Computed values

| Formula | Space group | System | Functional | Remark | Result |
|---|---|---|---|---|---|
| theta-Al₂O₃ | C2/m | F(O) center, charge 0, spin 1/2, on the O site with 3 Al at a mean 1.79 Å, about Cs symmetry, nucleus: Al with 6 O at 1.84 to 2.01 Å, 3.23 Å from the atom with the most spin, mean of 2 alike | HSE | this charge is never the stable one; the sign means little, as η is near 1 | ²⁷Al quadrupolar coupling constant 3.07 MHz; quadrupolar asymmetry parameter η_Q 1 |
| wurtzite AlN | P63mc | vacancy of Al next to interstitial H, charge 0, spin 1, about Cs symmetry, nucleus: Al with 4 N at 1.83 to 1.92 Å, 3.15 Å from the atom with the most spin, mean of 2 alike | r2SCAN on HSE06 geometries | - | ²⁷Al quadrupolar coupling constant -5.77 MHz; net unpaired spin inside the atomic Voronoi polyhedron -0.002 electrons |